DFT results

Compound  Symmetry  Case  Method  Remark  Result
L1₁-ordered PtCu  -  single-crystalline, specularity parameter p = 0, average over crystal orientations  r²SCAN + SOC + a Boltzmann size-effect model  not checked against measurements; its bulk resistivity comes from a calculation that missed its lab check  film resistivity ρ at t = 5 nm, T = 295 K 14.5 μΩ cm; film resistivity ρ at t = 10 nm, T = 295 K 9.78 μΩ cm; film resistivity ρ at t = 20 nm, T = 295 K 7.19 μΩ cm; film resistivity ρ at t = 50 nm, T = 295 K 5.53 μΩ cm
C49-titanium disilicide  -  (101) single crystal, in-plane transport perpendicular to [101̄], fully diffuse surface scattering (p = 0)  r²SCAN + a Boltzmann size-effect model  not checked against measurements; its bulk resistivity comes from a calculation that missed its lab check  film resistivity ρ at t = 5 nm, T = 295 K 85.5 μΩ cm; film resistivity ρ at t = 10 nm, T = 295 K 62.2 μΩ cm; film resistivity ρ at t = 20 nm, T = 295 K 49.4 μΩ cm
cubic LiIrIn₂  Fm3̄m  single-crystalline, specularity parameter p = 0, average over crystal orientations  RPBE + a Boltzmann size-effect model  not checked against measurements; its bulk resistivity comes from a calculation that missed its lab check  film resistivity ρ at t = 5 nm, T = 295 K 20.3 μΩ cm; film resistivity ρ at t = 10 nm, T = 295 K 15.6 μΩ cm; film resistivity ρ at t = 20 nm, T = 295 K 13.1 μΩ cm; film resistivity ρ at t = 50 nm, T = 295 K 11.6 μΩ cm
D022 Al3Nb  I4/mmm  (001) top surface, current in that plane and perpendicular to [100], single crystal with fully diffuse surfaces, D022 structure  r²SCAN + a Boltzmann size-effect model  not checked against measurements; its bulk resistivity comes from a calculation that missed its lab check  film resistivity ρ at t = 5 nm, T = 295 K 70.2 μΩ cm; film resistivity ρ at t = 10 nm, T = 295 K 49.8 μΩ cm; film resistivity ρ at t = 20 nm, T = 295 K 38.4 μΩ cm
L12 VRh₃  -  single-crystalline, specularity parameter p = 0, average over crystal orientations  r²SCAN + SOC + a Boltzmann size-effect model  not checked against measurements; its bulk resistivity comes from a calculation that missed its lab check  film resistivity ρ at t = 5 nm, T = 295 K 19.6 μΩ cm; film resistivity ρ at t = 10 nm, T = 295 K 15.2 μΩ cm; film resistivity ρ at t = 20 nm, T = 295 K 12.8 μΩ cm; film resistivity ρ at t = 50 nm, T = 295 K 11.4 μΩ cm
Mg  I4/mmm  (111) top surface, current in that plane and perpendicular to [10-1], single crystal with fully diffuse surfaces  r²SCAN + a Boltzmann size-effect model  in this method it relaxed into a higher symmetry; the lattice has imaginary phonons at 295 K in one or more functionals  film resistivity ρ at t = 5 nm, T = 295 K 10.9 μΩ cm; film resistivity ρ at t = 10 nm, T = 295 K 7.35 μΩ cm; film resistivity ρ at t = 20 nm, T = 295 K 5.37 μΩ cm
breithauptite (nickel monoantimonide)  P6₃/mmc  (112̄0) single crystal, transport along [0001], fully diffuse surface scattering (p = 0)  r²SCAN + a Boltzmann size-effect model  not checked against measurements; its bulk resistivity comes from a calculation that missed its lab check  film resistivity ρ at t = 5 nm, T = 295 K 21.6 μΩ cm; film resistivity ρ at t = 10 nm, T = 295 K 15.8 μΩ cm; film resistivity ρ at t = 20 nm, T = 295 K 12.4 μΩ cm
L12 ScIr₃  -  (111) single crystal, transport along [101̄], fully diffuse surface scattering (p = 0)  r²SCAN + a Boltzmann size-effect model  not checked against measurements; its bulk resistivity comes from a calculation that missed its lab check  film resistivity ρ at t = 5 nm, T = 295 K 27.7 μΩ cm; film resistivity ρ at t = 10 nm, T = 295 K 24.4 μΩ cm; film resistivity ρ at t = 20 nm, T = 295 K 22.7 μΩ cm
CrB-type calcium monosilicide  Cmcm  (100) single crystal, transport along [001], fully diffuse surface scattering (p = 0)  r²SCAN + a Boltzmann size-effect model  not checked against measurements; its bulk resistivity comes from a calculation that missed its lab check  film resistivity ρ at t = 5 nm, T = 295 K 38.9 μΩ cm; film resistivity ρ at t = 10 nm, T = 295 K 31.4 μΩ cm; film resistivity ρ at t = 20 nm, T = 295 K 27.4 μΩ cm
orthorhombic NbRh  Pmma  (101) single crystal, in-plane transport perpendicular to [010], fully diffuse surface scattering (p = 0)  PBEsol + a Boltzmann size-effect model  not checked against measurements; its bulk resistivity comes from a calculation that missed its lab check; the lattice has imaginary phonons at 295 K in one or more functionals  film resistivity ρ at t = 5 nm, T = 295 K 60.1 μΩ cm; film resistivity ρ at t = 10 nm, T = 295 K 53.0 μΩ cm; film resistivity ρ at t = 20 nm, T = 295 K 49.5 μΩ cm
hexagonal Laves phase ScRu₂  -  single-crystalline, specularity parameter p = 0, average over crystal orientations  PBEsol + a Boltzmann size-effect model  not checked against measurements; its bulk resistivity comes from a calculation that missed its lab check  film resistivity ρ at t = 5 nm, T = 295 K 70.2 μΩ cm; film resistivity ρ at t = 10 nm, T = 295 K 64.2 μΩ cm; film resistivity ρ at t = 20 nm, T = 295 K 61.4 μΩ cm; film resistivity ρ at t = 50 nm, T = 295 K 59.8 μΩ cm
tetragonal LaPd₂Si₂  I4/mmm  (001) single crystal, transport along [100], fully diffuse surface scattering (p = 0)  r²SCAN + a Boltzmann size-effect model  not checked against measurements; its bulk resistivity comes from a calculation that missed its lab check  film resistivity ρ at t = 5 nm, T = 295 K 41.4 μΩ cm; film resistivity ρ at t = 10 nm, T = 295 K 34.0 μΩ cm; film resistivity ρ at t = 20 nm, T = 295 K 29.6 μΩ cm
cubic Li₂PtIn  F4̄3m  single-crystalline, specularity parameter p = 0, average over crystal orientations  r²SCAN + a Boltzmann size-effect model  not checked against measurements; its bulk resistivity comes from a calculation that missed its lab check  film resistivity ρ at t = 5 nm, T = 295 K 17.7 μΩ cm; film resistivity ρ at t = 10 nm, T = 295 K 13.3 μΩ cm; film resistivity ρ at t = 20 nm, T = 295 K 11.0 μΩ cm; film resistivity ρ at t = 50 nm, T = 295 K 9.63 μΩ cm
B2 MgAg  -  (111) single crystal, in-plane transport perpendicular to [101̄], fully diffuse surface scattering (p = 0)  r²SCAN + a Boltzmann size-effect model  not checked against measurements; its bulk resistivity comes from a calculation that missed its lab check  film resistivity ρ at t = 5 nm, T = 295 K 14.2 μΩ cm; film resistivity ρ at t = 10 nm, T = 295 K 9.13 μΩ cm; film resistivity ρ at t = 20 nm, T = 295 K 6.37 μΩ cm
Heusler Cu2HfAl  Fm-3m  averaged over orientations, single crystal with fully diffuse surfaces  RPBE + a Boltzmann size-effect model  not checked against measurements; its bulk resistivity comes from a calculation that missed its lab check  film resistivity ρ at t = 5 nm, T = 295 K 25.3 μΩ cm; film resistivity ρ at t = 10 nm, T = 295 K 19.4 μΩ cm; film resistivity ρ at t = 20 nm, T = 295 K 16.3 μΩ cm; film resistivity ρ at t = 50 nm, T = 295 K 14.5 μΩ cm
gamma-MoNi₃  -  upper face (010), I along [100], single grain, diffuse surfaces (p = 0), lattice parameters with a less than b  r²SCAN + a Boltzmann size-effect model  not checked against measurements; its bulk resistivity comes from a calculation that missed its lab check  film resistivity ρ at t = 5 nm, T = 295 K 84.9 μΩ cm; film resistivity ρ at t = 10 nm, T = 295 K 63.1 μΩ cm; film resistivity ρ at t = 20 nm, T = 295 K 52.7 μΩ cm
MgAl2  I41/amd  (001) top surface, current in that plane and perpendicular to [100], single crystal with fully diffuse surfaces  r²SCAN + a Boltzmann size-effect model  not checked against measurements; its bulk resistivity comes from a calculation that missed its lab check  film resistivity ρ at t = 5 nm, T = 295 K 10.7 μΩ cm; film resistivity ρ at t = 10 nm, T = 295 K 8.36 μΩ cm; film resistivity ρ at t = 20 nm, T = 295 K 6.94 μΩ cm
half-Heusler MgPtSb  -  (001) single crystal, in-plane transport perpendicular to [110], fully diffuse surface scattering (p = 0)  r²SCAN + a Boltzmann size-effect model  not checked against measurements; its bulk resistivity comes from a calculation that missed its lab check  film resistivity ρ at t = 5 nm, T = 295 K 23.2 μΩ cm; film resistivity ρ at t = 10 nm, T = 295 K 17.6 μΩ cm; film resistivity ρ at t = 20 nm, T = 295 K 14.5 μΩ cm
CrB-type vanadium monoboride  -  (101) single crystal, in-plane transport perpendicular to [101̄], fully diffuse surface scattering (p = 0)  r²SCAN + a Boltzmann size-effect model  not checked against measurements; its bulk resistivity comes from a calculation that missed its lab check  film resistivity ρ at t = 5 nm, T = 295 K 18.5 μΩ cm; film resistivity ρ at t = 10 nm, T = 295 K 13.8 μΩ cm; film resistivity ρ at t = 20 nm, T = 295 K 11.2 μΩ cm
hexagonal aluminium diboride  P6/mmm  (101̄0) single crystal, transport along [1̄21̄0], fully diffuse surface scattering (p = 0)  r²SCAN + a Boltzmann size-effect model  not checked against measurements; its bulk resistivity comes from a calculation that missed its lab check  film resistivity ρ at t = 5 nm, T = 295 K 16.3 μΩ cm; film resistivity ρ at t = 10 nm, T = 295 K 10.5 μΩ cm; film resistivity ρ at t = 20 nm, T = 295 K 7.34 μΩ cm
orthorhombic YNi₄Si  Cmmm  upper face (111), I along [11̄0], single grain, diffuse surfaces (p = 0), lattice parameters with a less than b  r²SCAN + a Boltzmann size-effect model  not checked against measurements; its bulk resistivity comes from a calculation that missed its lab check  film resistivity ρ at t = 5 nm, T = 295 K 22.9 μΩ cm; film resistivity ρ at t = 10 nm, T = 295 K 18.4 μΩ cm; film resistivity ρ at t = 20 nm, T = 295 K 16.0 μΩ cm
tetragonal HfCo₂Si₂  I4/mmm  (111) single crystal, in-plane transport perpendicular to [11̄0], fully diffuse surface scattering (p = 0)  r²SCAN + a Boltzmann size-effect model  not checked against measurements; its bulk resistivity comes from a calculation that missed its lab check  film resistivity ρ at t = 5 nm, T = 295 K 15.4 μΩ cm; film resistivity ρ at t = 10 nm, T = 295 K 11.8 μΩ cm; film resistivity ρ at t = 20 nm, T = 295 K 9.96 μΩ cm
anti-post-perovskite V₃PN  -  (110) single crystal, in-plane transport perpendicular to [11̄0], fully diffuse surface scattering (p = 0)  r²SCAN + a Boltzmann size-effect model  not checked against measurements; its bulk resistivity comes from a calculation that missed its lab check; the mean free path is too short for Boltzmann transport to be reliable  film resistivity ρ at t = 5 nm, T = 295 K 59.6 μΩ cm; film resistivity ρ at t = 10 nm, T = 295 K 55.4 μΩ cm; film resistivity ρ at t = 20 nm, T = 295 K 53.5 μΩ cm
SrCu2Ga  R-3m  averaged over orientations, single crystal with fully diffuse surfaces  r²SCAN + SOC + a Boltzmann size-effect model  not checked against measurements; its bulk resistivity comes from a calculation that missed its lab check  film resistivity ρ at t = 5 nm, T = 295 K 62.2 μΩ cm; film resistivity ρ at t = 10 nm, T = 295 K 48.2 μΩ cm; film resistivity ρ at t = 20 nm, T = 295 K 40.8 μΩ cm; film resistivity ρ at t = 50 nm, T = 295 K 36.4 μΩ cm
Pb  Fm-3m  (001) top surface, current along [110], single crystal with fully diffuse surfaces  r²SCAN + a Boltzmann size-effect model  the phonons aren't converged; the lattice has imaginary phonons at 295 K in one or more functionals  film resistivity ρ at t = 5 nm, T = 295 K 29.1 μΩ cm; film resistivity ρ at t = 10 nm, T = 295 K 23.3 μΩ cm; film resistivity ρ at t = 20 nm, T = 295 K 20.4 μΩ cm
CuS2  Pnnm  (011) top surface, current in that plane and perpendicular to [100], single crystal with fully diffuse surfaces  r²SCAN + a Boltzmann size-effect model  not checked against measurements; its bulk resistivity comes from a calculation that missed its lab check  film resistivity ρ at t = 5 nm, T = 295 K 40.6 μΩ cm; film resistivity ρ at t = 10 nm, T = 295 K 33.1 μΩ cm; film resistivity ρ at t = 20 nm, T = 295 K 29.1 μΩ cm
eta2-CuAl  -  single-crystalline, specularity parameter p = 0, average over crystal orientations  r²SCAN + a Boltzmann size-effect model  not checked against measurements; its bulk resistivity comes from a calculation that missed its lab check  film resistivity ρ at t = 5 nm, T = 295 K 15.9 μΩ cm; film resistivity ρ at t = 10 nm, T = 295 K 10.8 μΩ cm; film resistivity ρ at t = 20 nm, T = 295 K 7.92 μΩ cm; film resistivity ρ at t = 50 nm, T = 295 K 6.02 μΩ cm
TaB  Cmcm  (110) top surface, current in that plane and perpendicular to [001], single crystal with fully diffuse surfaces  r²SCAN + a Boltzmann size-effect model  not checked against measurements; its bulk resistivity comes from a calculation that missed its lab check  film resistivity ρ at t = 5 nm, T = 295 K 20.3 μΩ cm; film resistivity ρ at t = 10 nm, T = 295 K 14.6 μΩ cm; film resistivity ρ at t = 20 nm, T = 295 K 11.5 μΩ cm
NaCl-type tin monoarsenide  -  (001) single crystal, transport along [110], fully diffuse surface scattering (p = 0)  r²SCAN + a Boltzmann size-effect model  not checked against measurements; its bulk resistivity comes from a calculation that missed its lab check; the phonons aren't converged  film resistivity ρ at t = 5 nm, T = 295 K 14.1 μΩ cm; film resistivity ρ at t = 10 nm, T = 295 K 11.8 μΩ cm; film resistivity ρ at t = 20 nm, T = 295 K 10.6 μΩ cm
tetragonal YPd₂Si₂  I4/mmm  (100) single crystal, in-plane transport perpendicular to [010], fully diffuse surface scattering (p = 0)  r²SCAN + a Boltzmann size-effect model  not checked against measurements; its bulk resistivity comes from a calculation that missed its lab check  film resistivity ρ at t = 5 nm, T = 295 K 13.7 μΩ cm; film resistivity ρ at t = 10 nm, T = 295 K 11.3 μΩ cm; film resistivity ρ at t = 20 nm, T = 295 K 9.93 μΩ cm
hexagonal SrPt₃Al₂  P6/mmm  (0001) single crystal, transport along [112̄0], fully diffuse surface scattering (p = 0)  PBEsol + a Boltzmann size-effect model  not checked against measurements; its bulk resistivity comes from a calculation that missed its lab check; the lattice has imaginary phonons at 295 K in one or more functionals  film resistivity ρ at t = 5 nm, T = 295 K 50.5 μΩ cm; film resistivity ρ at t = 10 nm, T = 295 K 40.0 μΩ cm; film resistivity ρ at t = 20 nm, T = 295 K 33.7 μΩ cm
Au3In  Pmmn  (011) top surface, current along [100], single crystal with fully diffuse surfaces, with the a axis shorter than b  r²SCAN + a Boltzmann size-effect model  not checked against measurements; its bulk resistivity comes from a calculation that missed its lab check  film resistivity ρ at t = 5 nm, T = 295 K 17.5 μΩ cm; film resistivity ρ at t = 10 nm, T = 295 K 13.3 μΩ cm; film resistivity ρ at t = 20 nm, T = 295 K 11.1 μΩ cm